Compound, System, Method, Remark, Result
reaction Ti(N(CH3)2)2(Cp)* → Ti(N(CH3)2)(Cp)* + N(CH3)2* on Si-terminated C49-TiSi2(021) (axes a < c < b), -, harmonic transition-state theory on optB88-vdW//rev-vdW-DF2, the same calculation in rev-vdW-DF2 missed its lab check on barriers; the saddle has no imaginary mode on a rigid slab, "log10 of the forward rate constant in s⁻¹ (200 °C) 11.3; log10 of the forward rate constant in s⁻¹ (300 °C) 11.5; log10 of the forward rate constant in s⁻¹ (400 °C) 11.7; log10 of the backward rate constant in s⁻¹ (300 °C, per site at unit coverages) 4.3"
SiCl(CH3)2* → Si(CH3)2* + Cl* on Co(0001), -, harmonic transition-state theory on RPBE//rev-vdW-DF2, -, "log10 of the forward rate constant in s⁻¹ (200 °C) 11.5; log10 of the forward rate constant in s⁻¹ (300 °C) 11.6; log10 of the forward rate constant in s⁻¹ (400 °C) 11.7; log10 of the backward rate constant in s⁻¹ (300 °C, per site at unit coverages) 8.7"
reaction Si(CH3)3(OC(CF3)(CHC(CF3)(O)))* → hfac* + Si(CH3)3* on Ru(0001), hfac: hexafluoroacetylacetonate, harmonic transition-state theory on rev-vdW-DF2, this method missed its lab check on barriers, "log10 of the forward rate constant in s⁻¹ (200 °C) 2.5; log10 of the forward rate constant in s⁻¹ (300 °C) 4.1; log10 of the forward rate constant in s⁻¹ (400 °C) 5.3; log10 of the backward rate constant in s⁻¹ (300 °C, per site at unit coverages) 3.7; log10 of the reaction probability per collision from the gas (300 °C) 0.0"
reaction Nb(CH3NCH2)(N(CH3)2)* → Nb(N(CH3)2)* + CH3NCH2* on Si-terminated NbSi2(10-12), -, harmonic transition-state theory on RPBE//rev-vdW-DF2, the saddle has no imaginary mode on a rigid slab, "log10 of the forward rate constant in s⁻¹ (200 °C) 3.1; log10 of the forward rate constant in s⁻¹ (300 °C) 4.9; log10 of the forward rate constant in s⁻¹ (400 °C) 6.3; log10 of the backward rate constant in s⁻¹ (300 °C, per site at unit coverages) 3.5"
the reaction Al(N(CH3)2)2Br* → Al(N(CH3)2)Br* + N(CH3)2* on Al-terminated γ-TiAl(110), -, harmonic transition-state theory on r²SCAN+rVV10//rev-vdW-DF2, the same calculation in rev-vdW-DF2 missed its lab check on barriers; the slab's lower magnetic state isn't used, "log10 of the forward rate constant in s⁻¹ (200 °C) 4.2; log10 of the forward rate constant in s⁻¹ (300 °C) 5.8; log10 of the forward rate constant in s⁻¹ (400 °C) 6.9; log10 of the backward rate constant in s⁻¹ (300 °C, per site at unit coverages) 6.1; log10 of the reaction probability per collision from the gas (300 °C) 0.0"
reaction Si3H8* + Br* → SiH3SiH2SiH2* + HBr* on Si-terminated ZrSi2(021) (axes c < a < b), -, harmonic transition-state theory on r²SCAN+rVV10//rev-vdW-DF2, the same calculation in rev-vdW-DF2 missed its lab check on barriers; a pose with a barely broken bond is lower, "log10 of the forward rate constant in s⁻¹ (200 °C, per site at unit coverages) -6.7; log10 of the forward rate constant in s⁻¹ (300 °C, per site at unit coverages) -3.2; log10 of the forward rate constant in s⁻¹ (400 °C, per site at unit coverages) -0.8"
CNC(CH3)(O)NC* → CH3C(O)NC* + CN* on Rh(111), -, harmonic transition-state theory on RPBE//rev-vdW-DF2, -, "log10 of the forward rate constant in s⁻¹ (200 °C) 12.9; log10 of the forward rate constant in s⁻¹ (300 °C) 13.0; log10 of the forward rate constant in s⁻¹ (400 °C) 13.0; log10 of the backward rate constant in s⁻¹ (300 °C, per site at unit coverages) 3.1"
dissociation of adsorbed C2H4 into adsorbed CH2CH and H on the Co/Si-terminated CoSi2(110) surface, -, harmonic transition-state theory on RPBE//rev-vdW-DF2, -, "log10 of the forward rate constant in s⁻¹ (200 °C) 0.3; log10 of the forward rate constant in s⁻¹ (300 °C) 2.5; log10 of the forward rate constant in s⁻¹ (400 °C) 4.1; log10 of the backward rate constant in s⁻¹ (300 °C, per site at unit coverages) 5.5; log10 of the reaction probability per collision from the gas (300 °C) -7.6"
reaction Ru(dmbd)(CO)3* → Ru(CH3C(CH2)C(CH2)CH2)(CO)3* + H* on Ru/Si-terminated CsCl-type RuSi(110), "dmbd: 2,3-dimethylbutadiene", harmonic transition-state theory on RPBE//rev-vdW-DF2, "the reactant is unbound in this method, so this means little", log10 of the forward rate constant in s⁻¹ (200 °C) 1.4; log10 of the forward rate constant in s⁻¹ (300 °C) 3.3; log10 of the forward rate constant in s⁻¹ (400 °C) 4.7
the reaction Mo(N(CH3)2)4* → Mo(N(CH3)2)3* + N(CH3)2* on Mo(110) precovered with 3.4 N(CH3)2 per nm², 1.75 nm² cell, harmonic transition-state theory on rev-vdW-DF2, "this method missed its lab check on clean surfaces' barriers; may be too fast, as any rise to the separated fragments isn't counted", "log10 of the forward rate constant in s⁻¹ (200 °C) 8.9; log10 of the forward rate constant in s⁻¹ (300 °C) 9.6; log10 of the forward rate constant in s⁻¹ (400 °C) 10.1; log10 of the reaction probability per collision from the gas (300 °C, if the layer doesn't block it) -6.7"
TaNF2* + H* → TaNF* + HF* on the N-terminated ε-TaN(10-11) surface, -, harmonic transition-state theory on rev-vdW-DF2, "this method missed its lab check on barriers; the saddle is only one stage's, and another may be higher; freeing the products takes more than this barrier; DFT didn't follow the whole path; a reactant or product has no intact minimum", "log10 of the forward rate constant in s⁻¹ (200 °C, per site at unit coverages) -19.0; log10 of the forward rate constant in s⁻¹ (300 °C, per site at unit coverages) -13.1; log10 of the forward rate constant in s⁻¹ (400 °C, per site at unit coverages) -8.9"
CCHCH2CHCCHCH2CO* → CCHCH2CHCCCH2CO* + H* on Ir(111), -, harmonic transition-state theory on RPBE//rev-vdW-DF2, -, "log10 of the forward rate constant in s⁻¹ (200 °C) 9.3; log10 of the forward rate constant in s⁻¹ (300 °C) 10.1; log10 of the forward rate constant in s⁻¹ (400 °C) 10.6; log10 of the backward rate constant in s⁻¹ (300 °C, per site at unit coverages) 6.5"
reaction Al(Me-amd)* → Al* + Me-amd* on Al-terminated θ-CuAl2(001), "Me-amd: N,N'-dimethylacetamidinate", harmonic transition-state theory on rev-vdW-DF2, this method missed its lab check on barriers, "log10 of the forward rate constant in s⁻¹ (200 °C) 9.7; log10 of the forward rate constant in s⁻¹ (300 °C) 10.5; log10 of the forward rate constant in s⁻¹ (400 °C) 11.0; log10 of the backward rate constant in s⁻¹ (300 °C, per site at unit coverages) 7.1"
the reaction SiH3N(CH3)2* → SiH2N(CH3)2* + H* on Si-terminated TiSi(210) (axes b < c < a), -, harmonic transition-state theory on RPBE//rev-vdW-DF2, -, "log10 of the forward rate constant in s⁻¹ (200 °C) 13.0; log10 of the forward rate constant in s⁻¹ (300 °C) 13.0; log10 of the forward rate constant in s⁻¹ (400 °C) 13.1; log10 of the backward rate constant in s⁻¹ (300 °C, per site at unit coverages) 11.1; log10 of the reaction probability per collision from the gas (300 °C) -2.6"
the reaction Ti(NH)Br3* → TiBr3* + NH* on N/Ti-terminated TiN(100), -, harmonic transition-state theory on rev-vdW-DF2, this method missed its lab check on barriers, "log10 of the forward rate constant in s⁻¹ (200 °C) -14.0; log10 of the forward rate constant in s⁻¹ (300 °C) -9.2; log10 of the forward rate constant in s⁻¹ (400 °C) -5.8; log10 of the backward rate constant in s⁻¹ (300 °C, per site at unit coverages) 7.2"
CH3C(CH3)NCHC(ads) → CH3C(CH2)NCHC(ads) + H(ads) on Si-terminated NiSi2(111), -, harmonic transition-state theory on RPBE//rev-vdW-DF2, -, "log10 of the forward rate constant in s⁻¹ (200 °C) 5.9; log10 of the forward rate constant in s⁻¹ (300 °C) 6.9; log10 of the forward rate constant in s⁻¹ (400 °C) 7.7; log10 of the backward rate constant in s⁻¹ (300 °C, per site at unit coverages) 8.8"
the reaction NH* → H* + N* on Si-terminated tetragonal MoSi2(112), -, harmonic transition-state theory on r²SCAN+rVV10//rev-vdW-DF2, the same calculation in rev-vdW-DF2 missed its lab check on barriers, log10 of the forward rate constant in s⁻¹ (200 °C) 0.3; log10 of the forward rate constant in s⁻¹ (300 °C) 2.6; log10 of the forward rate constant in s⁻¹ (400 °C) 4.2
reaction Mo(CH3C(CH2)(CH3)N)* → Mo* + CH3C(CH2)(CH3)N* on Mo/N-terminated β-Mo2N(001), -, harmonic transition-state theory on r²SCAN+rVV10//rev-vdW-DF2, "the same calculation in rev-vdW-DF2 missed its lab check on barriers; the barrier may be too low, as DFT didn't follow the whole path", "log10 of the forward rate constant in s⁻¹ (200 °C) 1.6; log10 of the forward rate constant in s⁻¹ (300 °C) 3.7; log10 of the forward rate constant in s⁻¹ (400 °C) 5.1; log10 of the backward rate constant in s⁻¹ (300 °C, per site at unit coverages) 7.0"
the reaction CH3C* → CH2C* + H* on Al-terminated Al3Ti(110), -, harmonic transition-state theory on r²SCAN+rVV10//rev-vdW-DF2, the same calculation in rev-vdW-DF2 missed its lab check on barriers, "log10 of the forward rate constant in s⁻¹ (200 °C) 6.8; log10 of the forward rate constant in s⁻¹ (300 °C) 7.8; log10 of the forward rate constant in s⁻¹ (400 °C) 8.5; log10 of the backward rate constant in s⁻¹ (300 °C, per site at unit coverages) 9.3"
the reaction CH3NH* → CH3* + NH* on Si/Ti-terminated Ti5Si3(0001), -, harmonic transition-state theory on rev-vdW-DF2, this method missed its lab check on barriers; the program warned about an electronic state, "log10 of the forward rate constant in s⁻¹ (200 °C) 5.2; log10 of the forward rate constant in s⁻¹ (300 °C) 6.7; log10 of the forward rate constant in s⁻¹ (400 °C) 7.7; log10 of the backward rate constant in s⁻¹ (300 °C, per site at unit coverages) -11.6"
reaction Ni(EtCp)2* → Ni(cyclo[C(CHCH3)CHCHCHCH])(EtCp)* + H* on Ni(111), -, harmonic transition-state theory on r²SCAN+rVV10//rev-vdW-DF2, the same calculation in rev-vdW-DF2 missed its lab check on barriers, log10 of the forward rate constant in s⁻¹ (200 °C) 9.4; log10 of the forward rate constant in s⁻¹ (300 °C) 10.1; log10 of the forward rate constant in s⁻¹ (400 °C) 10.6; log10 of the reaction probability per collision from the gas (300 °C) 0.0
the reaction Al(Me-amd)(C2H5)2* → Al(C2H5)2* + Me-amd* on Al/Sc-terminated Al3Sc(111), "Me-amd: N,N'-dimethylacetamidinate", harmonic transition-state theory on r²SCAN+rVV10//rev-vdW-DF2, the same calculation in rev-vdW-DF2 missed its lab check on barriers, "log10 of the forward rate constant in s⁻¹ (200 °C) 11.1; log10 of the forward rate constant in s⁻¹ (300 °C) 11.4; log10 of the forward rate constant in s⁻¹ (400 °C) 11.7; log10 of the backward rate constant in s⁻¹ (300 °C, per site at unit coverages) 7.7; log10 of the reaction probability per collision from the gas (300 °C) 0.0"
surface reaction CCCHCHCHCHCHO* + O* ⟶ CCCHCHCHCHCO* + OH* on the Cu(111) slab, -, harmonic transition-state theory on optB88-vdW//rev-vdW-DF2, the same calculation in rev-vdW-DF2 missed its lab check on barriers, "log10 of the forward rate constant in s⁻¹ (200 °C, per site at unit coverages) 1.6; log10 of the forward rate constant in s⁻¹ (300 °C, per site at unit coverages) 3.7; log10 of the forward rate constant in s⁻¹ (400 °C, per site at unit coverages) 5.2; log10 of the backward rate constant in s⁻¹ (300 °C, per site at unit coverages) 1.7"
reaction Al(EtCp)(CH3)* → Al(EtCp)* + CH3* on Al/Co-terminated CoAl(110), -, harmonic transition-state theory on optB88-vdW//rev-vdW-DF2, the same calculation in rev-vdW-DF2 missed its lab check on barriers; a much lower path may exist, "log10 of the forward rate constant in s⁻¹ (200 °C) -4.1; log10 of the forward rate constant in s⁻¹ (300 °C) -1.4; log10 of the forward rate constant in s⁻¹ (400 °C) 0.5; log10 of the backward rate constant in s⁻¹ (300 °C, per site at unit coverages) -1.2"
reaction Sc(Me-amd)* → Sc(CH3NC(CH3)NCH2)* + H* on Sc/Si-terminated ScSi(010) (axes c < a < b), "Me-amd: N,N'-dimethylacetamidinate", harmonic transition-state theory on rev-vdW-DF2, "this method missed its lab check on barriers; the program warned about an electronic state; the barrier may be too low, as DFT didn't follow the whole path", log10 of the forward rate constant in s⁻¹ (200 °C) 3.6; log10 of the forward rate constant in s⁻¹ (300 °C) 5.2; log10 of the forward rate constant in s⁻¹ (400 °C) 6.3
breakdown of CH3CH already adsorbed on Ni/Si-terminated NiSi(111) into CH3* and CH*, -, harmonic transition-state theory on rev-vdW-DF2, this method missed its lab check on barriers, "log10 of the forward rate constant in s⁻¹ (200 °C) -7.3; log10 of the forward rate constant in s⁻¹ (300 °C) -3.8; log10 of the forward rate constant in s⁻¹ (400 °C) -1.3; log10 of the backward rate constant in s⁻¹ (300 °C, per site at unit coverages) -8.7"
reaction HCl* → Cl* + H* on Al/Ni-terminated NiAl(110) precovered with 8.5 Cl per nm², 0.94 nm² cell, harmonic transition-state theory on RPBE//rev-vdW-DF2, "the barrier may be too high, as the path starts above the reactants' lowest state", "log10 of the forward rate constant in s⁻¹ (200 °C) -6.0; log10 of the forward rate constant in s⁻¹ (300 °C) -3.0; log10 of the forward rate constant in s⁻¹ (400 °C) -0.9; log10 of the backward rate constant in s⁻¹ (300 °C, per site at unit coverages) 6.9; log10 of the reaction probability per collision from the gas (300 °C, if the layer doesn't block it) -17.4"
"reaction of surface-bound HfI2 with one hydrogen adatom to yield HfI and HI, both adsorbed, on the Si-terminated (210) face of HfSi (b axis shortest, a axis longest)", -, harmonic transition-state theory on optB88-vdW//rev-vdW-DF2, "the same calculation in rev-vdW-DF2 missed its lab check on barriers; the saddle is only one stage's, and another may be higher; DFT didn't follow the whole path", "log10 of the forward rate constant in s⁻¹ (200 °C, per site at unit coverages) -15.9; log10 of the forward rate constant in s⁻¹ (300 °C, per site at unit coverages) -10.8; log10 of the forward rate constant in s⁻¹ (400 °C, per site at unit coverages) -7.3; log10 of the backward rate constant in s⁻¹ (300 °C, per site at unit coverages) 9.0"
the reaction CNH2* → NH2* + C* on Al-terminated RuAl(100), -, harmonic transition-state theory on r²SCAN+rVV10//rev-vdW-DF2, the same calculation in rev-vdW-DF2 missed its lab check on barriers, "log10 of the forward rate constant in s⁻¹ (200 °C) 6.7; log10 of the forward rate constant in s⁻¹ (300 °C) 7.9; log10 of the forward rate constant in s⁻¹ (400 °C) 8.8; log10 of the backward rate constant in s⁻¹ (300 °C, per site at unit coverages) 0.8"